Relaxed structures from a DFT study of interstitial N at the Si core of the Lomer edge dislocation in SiC (F-43m)

They can include metastable forms and reference structures, such as a clean host or a free molecule. Learned potentials proposed many of the starting structures, and made any amorphous part.

The defect in the dipole's cell (C280NSi280, charge +3), relaxed in r2SCAN:
561
Lattice="15.3561 -15.482 -1.5404 15.3562 15.482 1.5401 0 0 12.3218" pbc="T T T"
Si 15.3 -13.822 -0.001
C 13.907 -12.651 -0.001
C 16.954 -12.723 -0.003
Si 15.741 -9.394 0
Si 18.814 -9.435 0.002
Si 12.734 -9.318 0
Si 9.727 -9.205 -0.001
C 14.273 -8.262 -0.001
C 17.31 -8.301 -0.001
C 20.422 -8.342 0
C 8.187 -8.19 -0.001
C 11.269 -8.204 -0.001
Si 6.65 -5.159 -0.002
Si 9.727 -5.16 -0.001
Si 12.742 -5.076 0
Si 15.743 -4.996 0.001
Si 18.827 -4.947 0
Si 21.97 -4.873 0.002
Si 25.121 -4.874 0.003
C 8.189 -4.169 -0.002
C 11.203 -4.058 0.001
C 5.181 -4.049 -0.004
C 14.179 -3.917 0.003
C 17.226 -3.864 0
C 20.346 -3.79 0
C 26.746 -3.791 0.001
C 23.546 -3.691 0.001
Si 7.035 -1.024 -0.01
Si 9.384 -1.048 0.003
Si 4.137 -0.697 0
Si 12.286 -0.735 0.028
Si 1.102 -0.591 0
Si 15.292 -0.6 0.002
Si 18.375 -0.521 0
Si 28.722 -0.519 0
Si 21.557 -0.366 0
Si 25.537 -0.366 0.001
C 10.629 0.287 0.044
C 15.06 -14.907 1.539
Si 14.068 -11.563 1.54
Si 17.112 -11.63 1.539
C 18.753 -10.556 1.538
C 15.659 -10.487 1.539
C 12.674 -10.373 1.539
Si 8.187 -7.18 1.539
Si 11.271 -7.185 1.54
Si 14.288 -7.196 1.54
Si 17.325 -7.191 1.54
Si 20.432 -7.19 1.546
C 6.641 -6.17 1.538
C 9.734 -6.171 1.539
C 12.779 -6.118 1.54
C 15.792 -6.085 1.541
C 18.869 -6.073 1.54
C 21.989 -6.031 1.542
Si 8.19 -3.171 1.538
Si 5.252 -3.01 1.535
Si 11.138 -3.026 1.544
Si 14.068 -2.844 1.549
Si 17.113 -2.765 1.541
Si 20.265 -2.666 1.54
Si 26.829 -2.667 1.542
Si 23.547 -2.534 1.541
C 9.613 -2.05 1.544
C 6.778 -2.03 1.531
C 3.921 -1.76 1.539
C 15.486 -1.681 1.543
C 18.573 -1.615 1.54
C 28.522 -1.613 1.541
C 21.779 -1.479 1.54
C 25.314 -1.479 1.541
Si 6.19 1.445 1.528
Si 10.243 1.399 1.537
Si 3.02 1.594 1.539
Si 13.372 1.58 1.543
Si 16.438 1.656 1.54
Si 19.448 1.756 1.54
Si 27.644 1.757 1.54
Si 22.258 2.083 1.539
Si 24.833 2.084 1.541
C 8.159 2.43 1.506
C 4.756 2.663 1.537
C 11.63 2.651 1.546
C 14.783 2.754 1.542
C 17.828 2.829 1.54
C 20.708 3.048 1.539
C 26.382 3.049 1.539
C 23.545 3.323 1.539
Si 12.912 6.039 1.545
Si 15.99 6.086 1.542
Si 18.997 6.164 1.54
Si 22.003 6.278 1.539
C 8.186 7.12 1.546
C 11.305 7.133 1.544
C 14.419 7.176 1.542
C 17.458 7.22 1.54
C 20.462 7.279 1.539
Si 18.996 10.412 1.538
Si 12.908 10.533 1.542
Si 15.995 10.489 1.54
C 14.512 11.619 1.541
C 17.563 11.574 1.539
Si 23.544 -7.191 1.551
C 12.482 -1.79 1.56
Si 6.605 5.994 1.574
Si 9.764 5.985 1.577
Si 15.305 -13.821 3.079
C 13.91 -12.652 3.079
C 16.961 -12.723 3.078
Si 15.743 -9.395 3.079
Si 18.82 -9.436 3.079
Si 12.735 -9.318 3.08
Si 9.727 -9.205 3.079
C 14.274 -8.264 3.079
C 17.311 -8.303 3.079
C 20.428 -8.346 3.079
C 8.187 -8.191 3.079
C 11.269 -8.205 3.079
Si 6.649 -5.158 3.078
Si 9.725 -5.16 3.08
Si 12.739 -5.076 3.081
Si 15.741 -4.996 3.082
Si 18.825 -4.945 3.08
Si 21.969 -4.872 3.082
Si 25.122 -4.874 3.084
C 8.187 -4.169 3.078
C 11.2 -4.061 3.083
C 5.181 -4.049 3.075
C 14.177 -3.918 3.086
C 17.223 -3.863 3.08
C 20.345 -3.789 3.08
C 26.747 -3.791 3.082
C 23.546 -3.691 3.082
Si 7.041 -1.029 3.076
Si 9.345 -1.042 3.082
Si 4.166 -0.678 3.076
Si 12.224 -0.696 3.086
Si 1.114 -0.586 3.08
Si 15.269 -0.593 3.082
Si 18.366 -0.519 3.08
Si 28.727 -0.518 3.081
Si 21.554 -0.366 3.08
Si 25.539 -0.365 3.081
C 5.897 0.388 3.068
C 10.494 0.37 3.087
C 2.791 0.516 3.078
C 13.592 0.506 3.084
C 16.677 0.572 3.081
C 19.769 0.672 3.08
C 27.322 0.673 3.08
C 22.731 1.068 3.079
C 24.359 1.068 3.08
Si 8.183 3.606 3.108
Si 4.89 3.769 3.082
Si 11.484 3.762 3.09
Si 14.62 3.848 3.083
Si 17.664 3.917 3.081
Si 20.612 4.1 3.079
Si 26.477 4.1 3.08
Si 23.544 4.288 3.079
C 6.589 4.796 3.082
C 9.783 4.787 3.086
C 12.977 4.92 3.083
C 16.073 4.993 3.082
C 19.059 5.109 3.08
C 22.015 5.272 3.079
C 25.073 5.272 3.079
Si 11.299 8.286 3.09
Si 14.407 8.288 3.083
Si 17.446 8.288 3.08
Si 20.46 8.299 3.079
C 9.744 9.449 3.084
C 12.864 9.406 3.083
C 15.943 9.399 3.081
C 18.955 9.369 3.079
Si 14.627 12.719 3.082
Si 17.68 12.654 3.081
C 16.258 13.809 3.08
C 15.059 -14.907 4.619
Si 14.067 -11.563 4.62
Si 17.112 -11.629 4.618
C 18.751 -10.555 4.617
C 15.658 -10.487 4.619
C 12.673 -10.373 4.619
Si 8.186 -7.18 4.619
Si 11.27 -7.186 4.619
Si 14.287 -7.197 4.619
Si 17.324 -7.191 4.618
Si 20.429 -7.189 4.616
Si 23.543 -7.196 4.621
C 6.64 -6.171 4.618
C 9.732 -6.172 4.619
C 12.778 -6.119 4.62
C 15.791 -6.086 4.619
C 18.866 -6.071 4.618
C 21.989 -6.032 4.62
Si 8.187 -3.169 4.618
Si 5.251 -3.011 4.617
Si 11.129 -3.021 4.621
Si 14.054 -2.833 4.621
Si 17.106 -2.763 4.62
Si 20.262 -2.666 4.62
Si 26.83 -2.666 4.622
Si 23.546 -2.534 4.621
C 6.772 -2.037 4.615
C 9.609 -2.047 4.62
C 3.926 -1.756 4.615
C 12.456 -1.768 4.623
C 15.475 -1.676 4.621
C 18.567 -1.613 4.62
C 28.524 -1.612 4.621
C 21.777 -1.479 4.62
C 25.315 -1.479 4.621
Si 6.22 1.44 4.613
Si 10.157 1.433 4.623
Si 3.034 1.598 4.618
Si 13.343 1.591 4.623
Si 16.428 1.658 4.621
Si 19.444 1.756 4.62
Si 27.646 1.757 4.621
Si 22.257 2.084 4.619
Si 24.833 2.084 4.621
C 8.183 2.407 4.619
C 4.772 2.661 4.616
C 11.602 2.653 4.625
C 14.771 2.754 4.622
C 17.822 2.829 4.621
C 20.706 3.048 4.62
C 26.383 3.048 4.62
C 23.544 3.323 4.619
Si 6.614 5.965 4.625
Si 9.756 5.956 4.631
Si 12.909 6.04 4.625
Si 15.988 6.086 4.622
Si 18.996 6.164 4.62
Si 22.003 6.277 4.619
C 8.187 7.114 4.624
C 11.3 7.128 4.625
C 14.419 7.176 4.622
C 17.457 7.219 4.62
C 20.462 7.278 4.619
Si 18.997 10.414 4.618
Si 12.908 10.533 4.624
Si 15.996 10.49 4.621
C 14.513 11.62 4.622
C 17.563 11.575 4.62
Si 15.299 -13.822 6.159
C 13.906 -12.651 6.16
C 16.952 -12.723 6.158
Si 15.739 -9.394 6.158
Si 18.812 -9.431 6.153
Si 12.733 -9.318 6.16
Si 9.726 -9.205 6.16
C 14.271 -8.262 6.159
C 17.306 -8.3 6.157
C 20.417 -8.338 6.154
C 8.186 -8.19 6.16
C 11.267 -8.204 6.16
Si 6.648 -5.158 6.158
Si 9.725 -5.16 6.159
Si 12.738 -5.076 6.159
Si 15.74 -4.996 6.158
Si 18.825 -4.946 6.158
Si 21.969 -4.873 6.16
Si 25.121 -4.875 6.162
C 8.187 -4.17 6.158
C 5.179 -4.051 6.157
C 11.199 -4.06 6.159
C 14.175 -3.917 6.157
C 17.222 -3.863 6.159
C 20.344 -3.79 6.16
C 26.746 -3.791 6.162
C 23.545 -3.691 6.161
Si 7.039 -1.03 6.155
Si 9.341 -1.04 6.158
Si 4.164 -0.679 6.153
Si 12.219 -0.692 6.16
Si 1.113 -0.586 6.159
Si 15.266 -0.592 6.161
Si 18.365 -0.519 6.16
Si 28.726 -0.517 6.161
Si 21.553 -0.365 6.16
Si 25.538 -0.365 6.162
C 5.891 0.383 6.152
C 10.488 0.372 6.161
C 2.789 0.515 6.157
C 13.589 0.508 6.162
C 16.675 0.573 6.161
C 19.768 0.672 6.16
C 27.322 0.673 6.161
C 22.731 1.068 6.159
C 24.359 1.068 6.161
Si 8.175 3.598 6.153
Si 4.891 3.77 6.154
Si 11.477 3.761 6.164
Si 14.617 3.848 6.162
Si 17.663 3.918 6.16
Si 20.611 4.1 6.159
Si 26.476 4.1 6.16
Si 23.543 4.288 6.16
C 6.586 4.794 6.159
C 9.776 4.78 6.169
C 12.974 4.918 6.164
C 16.071 4.992 6.162
C 19.058 5.109 6.16
C 22.014 5.272 6.16
C 25.073 5.272 6.16
Si 11.296 8.282 6.164
Si 14.406 8.288 6.163
Si 17.445 8.288 6.16
Si 20.459 8.298 6.159
C 9.743 9.447 6.163
C 12.862 9.404 6.164
C 15.941 9.398 6.161
C 18.955 9.369 6.159
Si 14.629 12.721 6.161
Si 17.684 12.658 6.158
C 16.261 13.811 6.16
C 15.049 -14.908 7.7
Si 14.061 -11.563 7.7
Si 17.096 -11.628 7.696
C 15.649 -10.484 7.699
C 18.733 -10.546 7.695
C 12.669 -10.371 7.7
Si 8.186 -7.179 7.699
Si 11.27 -7.185 7.7
Si 14.286 -7.196 7.699
Si 17.323 -7.191 7.698
Si 20.429 -7.19 7.696
Si 23.541 -7.192 7.698
C 6.64 -6.17 7.699
C 9.733 -6.171 7.7
C 12.778 -6.117 7.7
C 15.79 -6.084 7.699
C 18.866 -6.072 7.699
C 21.987 -6.032 7.701
Si 8.188 -3.173 7.697
Si 5.248 -3.013 7.697
Si 11.135 -3.025 7.698
Si 14.065 -2.842 7.694
Si 17.111 -2.765 7.699
Si 20.264 -2.667 7.7
Si 26.828 -2.667 7.702
Si 23.546 -2.535 7.701
C 9.609 -2.05 7.696
C 6.774 -2.037 7.698
C 3.915 -1.766 7.688
C 12.475 -1.786 7.688
C 15.483 -1.68 7.699
C 18.571 -1.614 7.7
C 28.521 -1.613 7.701
C 21.778 -1.479 7.7
C 25.313 -1.479 7.701
Si 6.191 1.441 7.687
Si 10.212 1.409 7.71
Si 3.02 1.595 7.696
Si 13.361 1.584 7.704
Si 16.434 1.656 7.701
Si 19.446 1.756 7.7
Si 27.643 1.757 7.701
Si 22.257 2.083 7.699
Si 24.832 2.084 7.701
C 8.138 2.425 7.714
C 4.753 2.662 7.696
C 11.617 2.651 7.707
C 14.778 2.754 7.703
C 17.825 2.829 7.701
C 20.707 3.048 7.7
C 26.381 3.048 7.7
C 23.544 3.324 7.7
Si 6.595 5.984 7.68
Si 9.75 5.959 7.696
Si 12.906 6.038 7.704
Si 15.987 6.086 7.701
Si 18.996 6.165 7.7
Si 22.002 6.278 7.699
C 8.181 7.115 7.703
C 11.296 7.124 7.707
C 14.416 7.174 7.703
C 17.457 7.219 7.701
C 20.461 7.279 7.699
Si 18.996 10.413 7.699
Si 12.907 10.533 7.702
Si 15.995 10.49 7.699
C 14.511 11.619 7.701
C 17.561 11.573 7.696
Si 8.108 3.724 9.136
Si 15.283 -13.823 9.24
C 13.895 -12.651 9.24
C 16.92 -12.72 9.238
Si 15.738 -9.394 9.239
Si 18.812 -9.432 9.237
Si 12.733 -9.317 9.24
Si 9.726 -9.204 9.24
C 14.272 -8.262 9.24
C 17.307 -8.3 9.239
C 20.421 -8.342 9.241
C 8.187 -8.19 9.24
C 11.268 -8.203 9.24
Si 6.65 -5.159 9.239
Si 9.727 -5.16 9.24
Si 12.741 -5.076 9.24
Si 15.742 -4.996 9.239
Si 18.826 -4.947 9.24
Si 21.969 -4.873 9.241
Si 25.12 -4.875 9.242
C 8.188 -4.169 9.24
C 11.202 -4.058 9.241
C 5.18 -4.05 9.24
C 14.178 -3.916 9.239
C 17.225 -3.864 9.24
C 20.346 -3.79 9.241
C 26.745 -3.791 9.242
C 23.545 -3.691 9.242
Si 9.374 -1.053 9.239
Si 7.025 -1.032 9.237
Si 4.129 -0.704 9.223
Si 12.277 -0.733 9.223
Si 1.1 -0.591 9.238
Si 15.288 -0.6 9.24
Si 18.373 -0.521 9.24
Si 28.721 -0.519 9.241
Si 21.556 -0.366 9.24
Si 25.537 -0.365 9.242
C 10.603 0.296 9.21
C 5.836 0.353 9.211
C 2.77 0.51 9.236
C 13.624 0.494 9.241
C 16.69 0.57 9.241
C 19.775 0.672 9.241
C 27.317 0.672 9.241
C 22.732 1.068 9.24
C 24.358 1.068 9.241
Si 11.486 3.743 9.244
Si 4.849 3.774 9.225
Si 14.623 3.847 9.242
Si 17.666 3.918 9.241
Si 20.612 4.1 9.24
Si 26.473 4.101 9.241
Si 23.543 4.288 9.24
C 6.544 4.829 9.23
C 12.969 4.916 9.247
C 16.072 4.993 9.242
C 19.058 5.11 9.241
C 22.014 5.273 9.24
C 25.071 5.273 9.24
Si 11.294 8.282 9.243
Si 14.405 8.288 9.242
Si 17.445 8.288 9.24
Si 20.459 8.299 9.239
C 9.742 9.447 9.243
C 12.861 9.404 9.243
C 15.941 9.398 9.241
C 18.954 9.369 9.24
Si 14.626 12.719 9.24
Si 17.676 12.651 9.234
C 16.256 13.808 9.238
C 9.761 4.773 9.261
C 7.785 2.287 10.537
Si 5.96 1.388 10.748
C 15.051 -14.908 10.781
Si 14.062 -11.563 10.781
Si 17.099 -11.63 10.78
C 15.652 -10.484 10.78
C 18.743 -10.549 10.78
C 12.67 -10.371 10.781
Si 8.187 -7.18 10.78
Si 11.271 -7.185 10.781
Si 14.287 -7.196 10.781
Si 17.324 -7.191 10.781
Si 20.431 -7.189 10.78
Si 23.542 -7.189 10.784
C 6.641 -6.17 10.78
C 9.734 -6.171 10.781
C 12.779 -6.117 10.781
C 15.791 -6.084 10.781
C 18.868 -6.073 10.781
C 21.988 -6.032 10.782
Si 8.191 -3.173 10.78
Si 5.25 -3.013 10.779
Si 11.143 -3.024 10.782
Si 14.07 -2.844 10.782
Si 17.115 -2.767 10.781
Si 20.266 -2.667 10.781
Si 26.828 -2.667 10.783
Si 23.547 -2.535 10.782
C 6.78 -2.03 10.778
C 9.613 -2.046 10.782
C 3.918 -1.763 10.776
C 12.482 -1.783 10.784
C 15.49 -1.683 10.782
C 18.575 -1.615 10.781
C 28.521 -1.614 10.782
C 21.78 -1.479 10.781
C 25.313 -1.479 10.782
Si 10.479 1.238 10.793
N 8.733 1.532 10.822
Si 2.967 1.592 10.777
Si 13.417 1.567 10.786
Si 16.451 1.653 10.782
Si 19.452 1.755 10.781
Si 27.637 1.756 10.781
Si 22.258 2.083 10.78
Si 24.831 2.083 10.782
C 11.675 2.636 10.789
C 4.658 2.674 10.772
C 14.804 2.755 10.783
C 17.835 2.83 10.782
C 20.71 3.049 10.781
C 26.378 3.049 10.781
C 23.544 3.324 10.78
Si 6.605 5.993 10.77
Si 9.744 5.972 10.781
Si 12.906 6.039 10.783
Si 15.988 6.086 10.782
Si 18.996 6.165 10.78
Si 22.002 6.278 10.78
C 8.181 7.12 10.783
C 11.294 7.125 10.786
C 14.416 7.174 10.783
C 17.456 7.219 10.781
C 20.461 7.279 10.78
Si 18.996 10.412 10.78
Si 12.907 10.533 10.782
Si 15.994 10.489 10.78
C 14.511 11.619 10.781
C 17.562 11.574 10.778
C 5.864 0.376 12.313
C 2.774 0.512 12.319
C 13.633 0.491 12.328
C 16.694 0.569 12.323
C 19.776 0.671 12.321
C 27.318 0.672 12.322
C 22.733 1.068 12.32
C 24.359 1.068 12.322
Si 11.505 3.74 12.332
Si 4.852 3.759 12.325
Si 14.628 3.846 12.324
Si 17.667 3.917 12.322
Si 20.613 4.1 12.321
Si 26.474 4.101 12.322
Si 23.543 4.288 12.321
C 6.573 4.807 12.315
C 9.78 4.792 12.328
C 12.975 4.919 12.324
C 16.075 4.994 12.323
C 19.06 5.11 12.322
C 22.015 5.273 12.321
C 25.072 5.273 12.321
Si 11.296 8.286 12.323
Si 14.406 8.288 12.323
Si 17.445 8.287 12.321
Si 20.459 8.298 12.32
C 9.742 9.448 12.324
C 12.862 9.405 12.323
C 15.942 9.398 12.322
C 18.954 9.368 12.32
Si 14.625 12.718 12.322
Si 17.676 12.65 12.319
C 16.256 13.808 12.32
Si 8.168 3.829 12.587
